Calculated properties

ωB97M-V//ωB97X-D3(BJ) gives the gas-phase dissociation MoMeF4⁻ → MoF4 + CH3⁻ (remark: not checked against measurements) a dissociation energy at 0 K of 4.60 eV.
ωB97M-V//ωB97X-D3(BJ) gives the gas-phase dissociation MoCl5(NCO)⁺ (rearranged) → MoCl5⁺ + NCO (remark: not checked against measurements; far from the other functionals) a dissociation energy at 0 K of 1.99 eV.
ωB97M-V//ωB97X-D3(BJ) gives the gas-phase dissociation SiHMe3⁺ → SiHMe2⁺ + CH3 (remark: not checked against measurements) a dissociation energy at 0 K of 0.90 eV.
ωB97M-V//ωB97X-D3(BJ) gives the gas-phase dissociation C2F5CH=CH2⁻ (much stretched) → CH2CHCF2CF2 + F⁻ (parent molecule: 3,3,4,4,4-pentafluoro-1-butene) (remark: not checked against measurements; the ion is at best metastable; a dipole-bound anion wouldn't show in this basis) a dissociation energy at 0 K of 1.89 eV.
ωB97M-V//ωB97X-D3(BJ) gives gas-phase cleavage of the parent ion MoF<sub>2</sub>Cl<sub>3</sub>⁺ into the fragment ion MoFCl<sub>3</sub>⁺ and atomic F (remark: not checked against measurements) a dissociation energy at 0 K of 2.96 eV.
ωB97M-V//ωB97X-D3(BJ) gives the gas-phase dissociation MoO(Me-amd)⁺ → Mo(Me-amd)⁺ + O (Me-amd: N,N'-dimethylacetamidinato) (remark: not checked against measurements) a dissociation energy at 0 K of 6.03 eV.
ωB97M-V//ωB97X-D3(BJ) predicts that the gas-phase dissociation MoO2Cl(OMe)⁺ → MoOCl(OMe) + O⁺ (remark: not checked against measurements) has a dissociation energy at 0 K of 9.07 eV.
ωB97M-V//ωB97X-D3(BJ) predicts that the gas-phase dissociation GeCl2(OH2)⁻ (in loosely held pieces) → GeCl(OH2)⁻ (as loosely held pieces) + Cl (remark: not checked against measurements) has a dissociation energy at 0 K of 4.30 eV.
ωB97M-V//ωB97X-D3(BJ) gives the gas-phase dissociation AlMe(NHtBu)⁺ → Al(NHtBu) + CH3⁺ (remark: not checked against measurements) a dissociation energy at 0 K of 5.60 eV.
ωB97M-V//ωB97X-D3(BJ) predicts that the gas-phase dissociation AlH2(NHtBu)⁺ → AlH(NHtBu) + H⁺ (remark: not checked against measurements) has a dissociation energy at 0 K of 8.84 eV.
ωB97M-V//ωB97X-D3(BJ) predicts that the gas-phase dissociation CFClBr⁺ → CFBr⁺ + Cl (remark: not checked against measurements) has a dissociation energy at 0 K of 4.39 eV.
ωB97M-V//ωB97X-D3(BJ) gives the gas-phase dissociation SnF2(OH)2⁺ → SnF(OH)2 + F⁺ (remark: not checked against measurements) a dissociation energy at 0 K of 10.50 eV.
ωB97M-V//ωB97X-D3(BJ) gives the gas-phase dissociation GaHMe2⁻ → GaMe2 + H⁻ (remark: not checked against measurements; the ion is at best metastable) a dissociation energy at 0 K of 2.55 eV.
ωB97M-V//ωB97X-D3(BJ) gives gas-phase elimination of an atomic iodine anion from BClI<sub>2</sub>⁻ to leave BClI (remark: not checked against measurements) a dissociation energy at 0 K of 1.45 eV.
ωB97M-V//ωB97X-D3(BJ) gives gas-phase cleavage of the parent ion TaO(OH)<sub>3</sub>⁺ into the fragment ion Ta(OH)<sub>3</sub>⁺ and atomic O (remark: not checked against measurements) a dissociation energy at 0 K of 4.20 eV.
ωB97M-V//ωB97X-D3(BJ) gives the gas-phase dissociation TiCp(OH)2⁺ → Ti(OH)2 + Cp⁺ (remark: not checked against measurements) a dissociation energy at 0 K of 5.46 eV.
ωB97M-V//ωB97X-D3(BJ) predicts that the gas-phase dissociation MoCl2(NMe2)⁻ → MoCl(NMe2) + Cl⁻ (remark: not checked against measurements) has a dissociation energy at 0 K of 2.15 eV.
ωB97M-V//ωB97X-D3(BJ) gives the gas-phase dissociation GaH3(py)⁻ → GaH2(py) + H⁻ (py: pyridine) (remark: not checked against measurements) a dissociation energy at 0 K of 3.31 eV.
ωB97M-V//ωB97X-D3(BJ) predicts that cleavage of free AlH<sub>3</sub>(NH<sub>3</sub>)⁺ into AlH<sub>2</sub>(NH<sub>3</sub>) and H with the charge retained on the H fragment (remark: not checked against measurements) has a dissociation energy at 0 K of 8.38 eV.
ωB97M-V//ωB97X-D3(BJ) gives gas-phase cleavage of the parent ion HCOF⁺ into the fragment ion HCO⁺ and atomic F (remark: not checked against measurements) a dissociation energy at 0 K of 1.16 eV.
ωB97M-V//ωB97X-D3(BJ) predicts that the Al + H⁺ dissociation channel of gas-phase AlH⁺ (remark: not checked against measurements) has a dissociation energy at 0 K of 8.37 eV.
ωB97M-V//ωB97X-D3(BJ) predicts that the gas-phase dissociation SF6⁺ (in loosely held pieces) → SF5⁺ + F (remark: not checked against measurements) has a dissociation energy at 0 K of 0.08 eV.
ωB97M-V//ωB97X-D3(BJ) gives the gas-phase dissociation Ge(OH)(OtBu)⁻ → Ge(OtBu)⁻ + OH (remark: not checked against measurements) a dissociation energy at 0 K of 4.02 eV.
ωB97M-V//ωB97X-D3(BJ) predicts that the gas-phase unimolecular decomposition of the W(OH)3 cation to the W(OH)2 cation and neutral OH (remark: not checked against measurements) has a dissociation energy at 0 K of 5.09 eV.
ωB97M-V//ωB97X-D3(BJ) gives the gas-phase dissociation RuMeF3⁻ → RuMeF2⁻ + F (remark: not checked against measurements) a dissociation energy at 0 K of 4.48 eV.
ωB97M-V//ωB97X-D3(BJ) gives gas-phase decomposition of the AlH(CF<sub>3</sub>)⁻ anion to CF<sub>3</sub>⁻ and neutral AlH (remark: not checked against measurements) a dissociation energy at 0 K of 1.89 eV.
ωB97M-V//ωB97X-D3(BJ) predicts that the unimolecular decomposition of the isolated Mo(CO)2(PH3) cation to Mo(CO)2 + PH3⁺ (remark: not checked against measurements; a ground state's spin is unsure) has a dissociation energy at 0 K of 4.76 eV.
ωB97M-V//ωB97X-D3(BJ) predicts that the gas-phase dissociation BMe2(NEtMe)⁺ → BMe(NEtMe)⁺ + CH3 (remark: not checked against measurements) has a dissociation energy at 0 K of 1.52 eV.
ωB97M-V//ωB97X-D3(BJ) gives the gas-phase dissociation NbCl4(NHMe)⁻ → NbCl4⁻ + NHMe (remark: not checked against measurements) a dissociation energy at 0 K of 2.81 eV.
ωB97M-V//ωB97X-D3(BJ) predicts that the gas-phase dissociation BHFCl⁻ → BFCl + H⁻ (remark: not checked against measurements; the ion is at best metastable) has a dissociation energy at 0 K of 3.48 eV.
ωB97M-V//ωB97X-D3(BJ) gives gas-phase cleavage of the parent ion SbCl<sub>2</sub>(NCO)⁺ into the fragment ion SbCl(NCO)⁺ and atomic Cl (remark: not checked against measurements) a dissociation energy at 0 K of 1.29 eV.
ωB97M-V//ωB97X-D3(BJ) predicts that the gas-phase dissociation NsBu2⁺ (rearranged) → CH3CHNCH(CH3)CH2CH3 + C2H5⁺ (parent molecule: di-sec-butylaminyl radical) (remark: not checked against measurements) has a dissociation energy at 0 K of 4.25 eV.